formula, symmetry, theory, result
Ru3Co2Cu, P3m1, LDA, N(E) within ~0.4 eV of E_F 0.944 states/eV per atom; spin polarisation of the electronic states near the Fermi level -21.24 %; maximum local spin moment 1.551 μB
VRu3, Pm-3m, AM05, N(E) within ~0.4 eV of E_F 1.155 states/eV per atom